Computed values

Crystal	Symmetry	System	Theory	Frequency below which heat is carried (50%) [cm-1]	Frequency below which heat is carried (90%) [cm-1]
marcasite-type OsP2	Pnnm	at 600 K	r2SCAN	88	198
orthorhombic rubidium copper oxide (RbCuO₂)	Cmcm, no. 63	temperature: 600 K	r2SCAN	160	338
monoclinic NaSmCoWO₆	P2₁, no. 4	temperature: 600 K	r2SCAN+U	50	171
monoclinic MgSiS₃	P2₁/m, no. 11	temperature: 600 K	r2SCAN+rVV10	64	252
monoclinic magnesium mercury selenide (Mg₂HgSe₃)	Cc, no. 9	temperature: 300 K	r2SCAN+rVV10	23	99
tetragonal magnesium indium gallium sulfide (MgInGaS₄)	I4̄, no. 82	temperature: 600 K	r2SCAN	41	98
La7GdO12	I212121	at 600 K	r2SCAN	43	99
monoclinic gallium vanadium molybdenum oxide (Ga₂VMoO₆)	C2/c, no. 15	temperature: 300 K	r2SCAN+U	60	182
Sr3InP3	Pnma	at 300 K	r2SCAN+rVV10	43	115
monoclinic cesium gold selenide (CsAuSe₃)	C2/c, no. 15	temperature: 300 K	r2SCAN+rVV10	22	70
CaTiN2	Pmmn	at 600 K	r2SCAN	139	582
In5As3S3	Pmm2	at 600 K	r2SCAN+rVV10	29	77
moganite (SiO2)	C2/c	at 600 K	r2SCAN	125	583
monoclinic BiNi₂BP₂O₁₀	P2₁/m, no. 11	temperature: 300 K	r2SCAN+U	52	201
tetragonal silver copper aluminum sulfide (AgCuAl₂S₄)	I4̄2m, no. 121	temperature: 600 K	r2SCAN	104	214
orthorhombic strontium copper chromium sulfide (SrCuCrS₃)	Cmcm, no. 63	temperature: 300 K	r2SCAN	66	167